First-principles data

Within PW91, orthorhombic ordered Ga0.25Al0.75As in Amm2 (-1.2% biaxial strain parallel to (100)) is found to have a calculated direct band gap of 1.065 eV. In experiments on unstrained Ga0.25Al0.75As (alloy, F-43m), the smallest direct gap is 2.42 eV (300 K, Schottky barrier photoresponse).

Fe14CoNi in Cmmm (+1% biaxial strain in the (001) plane) was studied in EAM (force field), where its E_strain equals 2.334 meV/atom and its mean in-plane stress (negative in compression) equals 3.130 GPa.

Within LDA, rhombohedral Si4C3Ge in R3m is found to have a DOS near EF (about ±0.2 eV) of 0.239 states/eV per atom.

orthorhombic TiTaGe2Si2 in F222 ([010], [001] shear strain component = +1.5%) was studied in PET-OMat-S (machine-learned potential), where its E_strain equals 0.948 meV/atom and its τ_shear equals 1.302 GPa.